First-principles data

| crystal | case | method | remark | minimum Ru–C bond length [angstrom] | maximum Ru–C bond length [angstrom] | shortest Ru–Mo_surf bond distance [angstrom] | longest adsorbate–surface Ru–Mo bond [angstrom] | height h above the top non-H atom of the adsorbate-free slab [angstrom] |
|---|---|---|---|---|---|---|---|---|
| pristine Mo(110) | Ru atom (in C8H10O2Ru; bonded to 6 C, and to 3 Mo of the surface) of the adsorbed product of the step Ru(dmbd)(CO)3 → Ru(dmbd)(CO)2* + CO* (dmbd = 2,3-dimethylbutadiene), θ = 0.89 nm⁻² | r2SCAN+rVV10 | the product may have lower forms | 2.02 | 2.24 | 2.67 | 2.71 | 2.1 |